Simulation summary

Ca2MnO3 (Immm) by HSE06 hybrid DFT => calculated VBM–CBM gap 4.2 eV
Rh4 Ti3 V1 (I4/mmm, tetragonal) by HSE06 hybrid DFT => calculated VBM–CBM gap 0.0 eV